Simulation summary

[PBEsol ΔSCF on r2SCAN+rVV10 geometries] bare Rh(111) surface, surface Rh atom (bonded to 9 Rh, and to Cl and Al of the adsorbate; 0.1 Å above the adsorbate-free surface's top heavy atom; one of 2 alike) beside reacted AlCl3 (split into AlCl2 (on Rh) and Cl (on Rh)), coverage 1.01 per nm² (remark: its lab check passed, but had no case like this; other products may be lower): core-level Rh 3d5/2 binding energy (from the Fermi level, calibrated to one measured line) = 306.87 eV, core-level Rh 3d5/2 binding-energy shift (relative to the substrate's own line) = -0.34 eV